Task: estimate the HSE06+BSE result for ordered Ga0.2Al0.8N in I-4 (at 2.5 GPa).
Answer: refractive index at 589 nm with excitons 2.221

Task: estimate the HSE06+BSE result for ScSbO4 in Cmmm.
Answer: refractive index at 589 nm with excitons 2.061

Task: estimate the HSE06+BSE result for In2GaAlO6 in P-6m2.
Answer: refractive index at 589 nm with excitons 1.987

Task: estimate the HSE06+BSE result for Mg3ZnO4 in C2/m (+1.6% biaxial strain in the (010) plane).
Answer: refractive index at 589 nm with excitons 1.925

Task: estimate the HSE06+BSE result for Ta2SbAsO10 in P-4.
Answer: refractive index at 589 nm with excitons 2.116

Q: What does HSE06+BSE give for HfAg2Rb2S4 in C222?
A: The refractive index at 589 nm with excitons is 2.362.

Q: What does HSE06+BSE give for AlYO3 in P3m1 (-1% (0001) biaxial strain)?
A: The refractive index at 589 nm with excitons is 2.010.
When unstrained AlYO3 (orthorhombic, Pnma) is measured, the refractive index is 1.938 (single crystal, at 589 nm, birefringent).

Q: What does HSE06+BSE give for Sc2ZnGeO6 in R-3?
A: The refractive index at 589 nm with excitons is 2.135.

Task: estimate the G0W0+BSE result for SnZnSc2O6 in R3 (-1% uniaxial strain parallel to [0001]).
Answer: refractive index at 589 nm with excitons 2.117

Task: estimate the HSE06+BSE result for Ga2O3 in R3m (lattice parameters set to Al2O3 values).
Answer: refractive index at 589 nm with excitons 1.941
When unstrained Ga2O3 (β, C2/m) is measured, the refractive index is 1.9 (approximate, near infrared).

Q: What does G0W0+BSE give for Ca2CdO3 in P-3m1?
A: The refractive index at 589 nm with excitons is 2.104.

Q: What does HSE06+BSE give for Al4SrO7 in C2/c (-1% (001) biaxial strain)?
A: The refractive index at 589 nm with excitons is 1.718.
Measurements on unstrained Al4SrO7 (C2/c) find a refractive index of 1.614 (at 589 nm, least principal value).

Q: What does HSE06+BSE give for SnO in Pmn21 (+1% (001) biaxial strain)?
A: The refractive index at 589 nm with excitons is 3.129.
As measured, unstrained SnO (P4/nmm) has a refractive index of 2.78 (at 589 nm).

Task: estimate the HSE06+BSE result for ordered MgS0.5Se0.5 in R-3m (at 2.5 GPa).
Answer: refractive index at 589 nm with excitons 2.598

Task: estimate the HSE06+BSE result for ilmenite-type ZnSiO3 in R-3 (-0.75% uniaxial strain parallel to [1-100]).
Answer: refractive index at 589 nm with excitons 1.926
Experiment gives unstrained ZnSiO3 (amorphous) a refractive index of 1.65 (at 589 nm).

Q: What does HSE06+BSE give for CsCl-type CsI in Pm-3m?
A: The refractive index at 589 nm with excitons is 2.046.
In experiments on it, the refractive index is 1.7 (at 2500 nm).

Task: estimate the HSE06+BSE result for ordered NaBr0.5Cl0.5 in P4/mmm.
Answer: refractive index at 589 nm with excitons 1.833

Task: estimate the HSE06+BSE result for GaInSc2O6 in P-3m1 (-3% uniaxial strain parallel to [0001]).
Answer: refractive index at 589 nm with excitons 2.138

Task: estimate the HSE06+BSE result for ZnSr2BaSi2O8 in P-3m1 ((11-20) biaxial strain, ε∥ = -2.25%, ε⊥ = 0).
Answer: refractive index at 589 nm with excitons 1.912

Task: estimate the G0W0+BSE result for AlGa2N3 in P3m1 (at 5 GPa).
Answer: refractive index at 589 nm with excitons 2.216

Q: What does G0W0+BSE give for CdTlSbCl6 in P312?
A: The refractive index at 589 nm with excitons is 2.104.

Task: estimate the HSE06+BSE result for MgSiN2 in I-42d (at 15 GPa).
Answer: refractive index at 589 nm with excitons 2.118

Task: estimate the HSE06+BSE result for La2MgSiO6 in C2/m.
Answer: refractive index at 589 nm with excitons 2.146

Task: estimate the G0W0+BSE result for cubic SrCl2.
Answer: refractive index at 589 nm with excitons 1.775
As measured, SrCl2 (Fm-3m) has a refractive index of 1.65 (at 589 nm).

Q: What does HSE06+BSE give for AlB2N3 in Imm2 (-1% uniaxial strain along [010])?
A: The refractive index at 589 nm with excitons is 2.161.

Task: estimate the HSE06+BSE result for ordered Sn0.5Si0.5O2 in I41/a.
Answer: refractive index at 589 nm with excitons 2.012

Task: estimate the HSE06+BSE result for InScGe2O7 in C2 (on the lattice of YScGe2O7).
Answer: refractive index at 589 nm with excitons 2.047

Task: estimate the HSE06+BSE result for Al2SSe2 in Cc.
Answer: refractive index at 589 nm with excitons 2.560

Q: What does G0W0+BSE give for SiC in P3m1 (-1.5% (11-20) biaxial strain)?
A: The refractive index at 589 nm with excitons is 2.640.
Experiment gives unstrained SiC (phase not stated) a refractive index of 2.62 (at 690 nm, 298 K).

Q: What does HSE06+BSE give for Zn2HfO4 in C2/m?
A: The refractive index at 589 nm with excitons is 2.067.

Task: estimate the HSE06+BSE result for AlBN2 in Pmc21 (-3.6% biaxial strain in the (100) plane, other dimensions held).
Answer: refractive index at 589 nm with excitons 2.237

Q: What does G0W0+BSE give for cubic perovskite MgCsCl3?
A: The refractive index at 589 nm with excitons is 1.743.